Computed values

neutral In–O bond hydrolysis in In(OH)F(H2O)–OIn(OH)2(H2O) (In2O3 cluster model) in water, microsolvated by 3 additional waters, hydrolysis in pure water / r2SCAN-D4/SMD//B3LYP-D4 (remark: this method missed its lab check; the metal has fewer neighbors than in many solids, so may react far more easily than its film; the metal may hold too few waters; ωB97M-V's barriers on metals are below measured ones; forms with a further bridge, which can be much lower, were left out) / effective activation Gibbs energy at 25 °C (maximum rise above the lowest preceding minimum, reactants included) 33.1 kJ/mol / log10(k_Eyring/s⁻¹) per bond at 25 °C in pure water 7.0
Ge-Si bond oxidation in an aqueous medium with HO2⁻ as the oxidant (SiGe represented by a GeH(SiH3)(OH)-SiH3 cluster), stepwise oxidation mechanism, 3 additional explicit waters, etchant concentration 1 mol/L / LC-ωPBE-D3(BJ)/SMD//B3LYP-D4 (remark: this method missed its lab check; ωB97M-V's barriers for Ge and SiGe are far above those from measured etch rates) / free energy of activation ΔG_act (25 °C, max. rise from reactants or any prior minimum, even off-path) 67.5 kJ/mol
the aqueous oxidation of the Ge-Ge bond of GeH3-GeH3 (a cluster model of germanium) by H2O2 with F⁻, 3 further explicit waters, etchant at 1 mol/L, its parts already together, one-step oxidation / PBE0-D3(BJ)/SMD//B3LYP-D4 (remark: this method missed its lab check; ωB97M-V's barriers for Ge and SiGe are far above those from measured etch rates) / effective activation Gibbs energy at 25 °C (maximum rise above the lowest preceding minimum, reactants included) 152.7 kJ/mol / log₁₀(k_TST/s⁻¹) per bond (25 °C, [preassociated etchant] = 1 M) -14.0
HF2⁻-mediated aqueous cleavage, with NH4⁺, of the Si-Si bond of SiH-Si at a cage corner, in a ten-atom silicon cluster model capped with H mimicking a (111) face, microsolvated by 3 additional H2O, c(preassociated etchant) = 1 mol/L, associative path / ωB97M-V/SMD//B3LYP-D4 (remark: this method missed its lab check; rough, as its top isn't a saddle) / effective activation Gibbs energy at 25 °C (maximum rise above the lowest preceding minimum, reactants included) 115.4 kJ/mol / log₁₀(k_TST/s⁻¹) per bond (25 °C, [preassociated etchant] = 1 M) -7.4
hydrolysis of the Si–H bond of the silicon cluster model Si(SiH3)3-H in water, direct pathway with no adduct intermediate, in pure water, 6 extra water molecules treated explicitly / PBE0-D3(BJ)/SMD//B3LYP-D4 (remark: this method missed its lab check) / effective activation Gibbs energy at 25 °C (maximum rise above the lowest preceding minimum, reactants included) 134.0 kJ/mol / log10(k_Eyring/s⁻¹) per bond at 25 °C in pure water -10.7
the aqueous cleavage of the Si-Si bond of SiH3-SiH3 (a cluster model of silicon) by HF, 6 further explicit waters, etchant at 1 mol/L, an alternative to the lowest path found, associative path / ωB97M-V/SMD//B3LYP-D4 (remark: this method missed its lab check; rough, as a constrained structure stands in for a saddle) / effective activation Gibbs energy at 25 °C (maximum rise above the lowest preceding minimum, reactants included) 107.0 kJ/mol
aqueous cleavage of the Si-O bond of Si(OH)3-OAs(OH)2 (a cluster model of arsenic-doped oxide) by HF with H3PO4, microsolvated by 3 additional H2O, c(preassociated etchant) = 1 mol/L, associative path / PBE0-D3(BJ)/SMD//B3LYP-D4 (remark: this method missed its lab check) / effective activation Gibbs energy at 25 °C (maximum rise above the lowest preceding minimum, reactants included) 47.3 kJ/mol / log₁₀(k_TST/s⁻¹) per bond (25 °C, [preassociated etchant] = 1 M) 4.5
aqueous cleavage of the Ge-N bond of Ge(OH)3-NHGeH3 (a cluster model of germanium oxynitride) by H2O2 (keeping its O-O bond), 3 additional explicit H₂O, etchant at 1 mol L⁻¹, alternative pathway (associative) rather than the lowest found / LC-ωPBE-D3(BJ)/SMD//B3LYP-D4 (remark: this method missed its lab check) / effective activation Gibbs energy at 25 °C (maximum rise above the lowest preceding minimum, reactants included) 68.1 kJ/mol